{"compound": "monoclinic PdNi3Ge4", "space_group": "Pm, No. 6", "system": "at 10 GPa", "method": "DFT-PBE", "DOS at EF [states/eV per atom]": 0.248}
{"compound": "rhombohedral InPb", "space_group": "R-3m, No. 166", "method": "DFT-PBEsol", "DOS at EF [states/eV per atom]": 0.451, "Fermi velocity averaged over the Fermi surface [10⁵ m/s]": 12.52, "G_VRH [GPa]": 5.52, "VRH Young's modulus [GPa]": 15.84, "second-order elastic constant C11 [GPa]": 51.39, "second-order elastic constant C12 [GPa]": 36.24}
{"compound": "L12 PdCu3", "method": "DFT-PBEsol", "remark": "doubtful", "DOS at EF [states/eV per atom]": 0.404, "Fermi velocity averaged over the Fermi surface [10⁵ m/s]": 6.750}
{"compound": "hexagonal NbP", "space_group": "P-6m2, No. 187", "method": "r2SCAN+SOC", "DOS at EF [states/eV per atom]": 0.185, "Fermi velocity averaged over the Fermi surface [10⁵ m/s]": 3.754}
{"compound": "CaF2-type CoSi2", "method": "DFT (r2SCAN)", "DOS at EF [states/eV per atom]": 0.321, "Fermi velocity averaged over the Fermi surface [10⁵ m/s]": 7.970}
{"compound": "Ni3Al4", "space_group": "C2/m", "method": "DFT-PBE", "DOS at EF [states/eV per atom]": 0.525}
{"compound": "hexagonal Hg2Ga", "space_group": "P-62m, No. 189", "method": "SCAN", "DOS at EF [states/eV per atom]": 0.359}
{"compound": "PdNi", "space_group": "R-3m", "system": "-0.75% biaxial strain in the (0001) plane", "method": "DFT-PBE", "DOS at EF [states/eV per atom]": 1.663, "Fermi velocity averaged over the Fermi surface [10⁵ m/s]": 2.893, "electron spin polarization in an energy window around EF [%]": -82.17, "highest spin magnetic moment among all atomic sites [μ_B]": 0.856, "total energy per atom referenced to zero strain [meV per atom]": 1.587, "direction-averaged in-plane stress σip (positive for tension) [GPa]": -2.543}
{"compound": "Pb2HfRuO6", "space_group": "P4mm", "method": "RPBE", "DOS at EF [states/eV per atom]": 0.310, "highest spin magnetic moment among all atomic sites [μ_B]": 1.170}
{"compound": "tetragonal GaAuSb", "space_group": "P4/nmm, No. 129", "method": "DFT-PBEsol", "DOS at EF [states/eV per atom]": 0.525}
{"compound": "Mo2ZrSe6", "system": "2D slab, on the lattice of Hf2ZrSe6", "method": "DFT-PBEsol", "DOS at EF [states/eV per atom]": 0.390}
{"compound": "hexagonal SiGe", "space_group": "P63/mmc, No. 194", "method": "optB88-vdW", "DOS at EF [states/eV per atom]": 0.383, "Fermi velocity averaged over the Fermi surface [10⁵ m/s]": 11.19, "G_VRH [GPa]": 22.64, "VRH Young's modulus [GPa]": 60.28}